Simulation summary

1. Si dopant on the Hf site at the 180° (010) domain wall in orthorhombic Pca2_1 HfO₂, with the tetragonal pattern kept and the polar layers in register, at -2% biaxial strain across the polar axis, charge 0, defect at (0, 0, 0) of the non-polar parent's cell, one defect per 52 Å² of wall: r²SCAN on r²SCAN+rVV10 geometries (remark: not checked against measurements) absolute energy difference between the two domains 0.001 eV